crystal; space group; case; observed; theory; remark; result
tetragonal Sc2TiGa9; P4/mmm; point defect Sc_i[0], cell size N_atoms = 24; -; r²SCAN+D3(BJ); -; DOS near E_F (about ±0.4 eV) 0.370 states/eV per atom
tetragonal InAl2P2As(100) slab; I-4m2; 8.0 Å thick layer; -; HSE06; -; surface energy 0.8 J/m^2
tetragonal Hf4PtPd; P4/mmm; -; -; optB88-vdW; -; DOS near E_F (about ±0.4 eV) 0.609 states/eV per atom
Nb3WSe8; -; neutral Se vacancy (site 3 of 4) in a sheet, 36-atom cell; -; HSE06; -; DOS near E_F (about ±0.4 eV) 0.266 states/eV per atom
hexagonal Ru5Co7; P-6m2; -; -; PBEsol; doubtful; "DOS near E_F (about ±0.4 eV) 1.066 states/eV per atom; spin polarization near E_F -16.48 %; VRH shear modulus G 142.5 GPa; Young's modulus E in the Hill approximation 363.2 GPa; elastic constant C11 480.6 GPa; elastic constant C12 186.5 GPa"
trigonal Co4NiCu(11-20) slab; P3m1; 6.1 Å thick layer; -; r2SCAN; -; "DOS near E_F (about ±0.2 eV) 0.771 states/eV per atom; spin polarization near E_F -59.53 %; max. atomic spin moment m_s 2.129 μB"
trigonal NaTi2Cl6; P-31m; point defect O_i[0], cell size N_atoms = 27; -; evGW@r²SCAN; -; "computed largest energy gap near the Fermi level 2.477 eV; computed gap between the highest occupied and lowest unoccupied levels 2.404 eV"
monoclinic Au8CuGe2; C2/m; -; -; PBEsol; -; "lattice parameter along the a axis 7.981 Å; b-axis length 10.64 Å; c 4.865 Å; ρ_calc 15.84 g/cm3; average nearest-neighbor distance ⟨d_NN⟩ 2.731 Å; conventional-cell β 115.1 degrees"
B1 MgO; -; -; a = 4.21 Å (NaCl type, 273 K, regression of lattice parameter data, value at 0 C), density = 3.6 g/cm³ (periclase, specific gravity); HSE06; -; "lattice parameter along the a axis 4.199 Å; ρ_calc 3.616 g/cm3; average nearest-neighbor distance ⟨d_NN⟩ 2.100 Å; mean O–neighbor distance (6 nearest neighbors) 2.100 Å"
tetragonal NaAlPo2; I4/mcm; -; -; PBEsol; doubtful; "one-third of the trace of the high-frequency dielectric tensor 10.88; isotropically averaged refractive index n(λ → ∞) 3.299"
tetragonal AgAlO2; I-42d; -; -; MACE-MPA-0 (machine-learned potential); -; "VRH shear modulus G 22.83 GPa; Young's modulus E in the Hill approximation 63.55 GPa; elastic constant C11 128.0 GPa; elastic constant C12 92.07 GPa; elastic constant C13 83.26 GPa; elastic constant C33 115.0 GPa"
monoclinic RbFeS2(001) slab; C2/c; 4.8 Å thick layer; -; LDA; -; electron work function 4.7 eV